First-principles data

| crystal | space group | theory | remark | ΔH$_{mix}$ relative to Ba$_{2}$Sb$_{2}$O$_{7}$ (Imma) and Ba$_{2}$As$_{2}$O$_{7}$ (Imma) [meV atom⁻¹] |
|---|---|---|---|---|
| Ba4SbAs3O14 | C2/m | r²SCAN | doubtful: the cell and its end members may not have kept one structure | -15.48 |
| Ba$_{2}$SbAsO$_{7}$ | Imma, orthorhombic | r²SCAN+D3(BJ) | doubtful: it includes the strain energy of another functional's geometry | -30.75 |
| Ba$_{4}$Sb$_{3}$AsO$_{14}$ | C2/m, monoclinic | GGA-PBEsol | doubtful: the cell and its end members may not have kept one structure | -7.265 |